First-principles data

[DFT (PBEsol)] Ag6Al (C2/m) (remark: without LO-TO splitting): highest optical phonon frequency at Γ = 204 1/cm
[HSEsol] NbS2 (P-6m2), two-dimensional crystal, layer number N = 1: work function φ = 6.36 eV
[DFT-LDA] BaNiGe2 (P21/m): electronic DOS in a window of about ±0.4 eV centered on the Fermi energy = 0.621 states/eV per atom
[rev-vdW-DF2] (11-20)-oriented SrCu2Sn surface (P63/mmc), 8.8 Å thick: calculated bandgap energy = 0.00 eV